We ran r²SCAN on GaAlO$_{3}$ (R32) and found that its explicit (electron-phonon) part of the temperature derivative of the energy gap at room temperature is -0.56 meV/K, its band gap ZPR at fixed lattice parameters is -557 meV and its constant-volume vibrational band-gap renormalisation at room temperature is -632 meV.
When β-K2SO4-type Ba$_{2}$SiO$_{4}$ is calculated with r²SCAN, the lattice dilation term of the bandgap temperature coefficient at room temperature is -0.09 meV/K, the band gap shift due to zero-point lattice expansion is -17 meV and the thermal expansion (TE) correction to the static-lattice bandgap at room temperature is -37 meV.
When monoclinic Cu2GeS3 (Cc) is calculated with r²SCAN, the bandgap temperature coefficient dE_g/dT at room temperature is -0.22 meV/K, the energy gap shift due to zero-point motion is -70 meV, the ΔE$_{g}$ at room temperature relative to the static-lattice gap is -103 meV, the ΔE$_{g}$ (0 K → 300 K) is -33 meV and the ⟨ε$_{∞}$⟩ is 11.50.
When InAl7N8 (Cm) is calculated with r²SCAN, the bandgap temperature coefficient dE_g/dT at room temperature is -0.49 meV/K, the energy gap shift due to zero-point motion is -390 meV, the ΔE$_{g}$ at room temperature relative to the static-lattice gap is -456 meV, the ΔE$_{g}$ (0 K → 300 K) is -66 meV and the ⟨ε$_{∞}$⟩ is 4.50.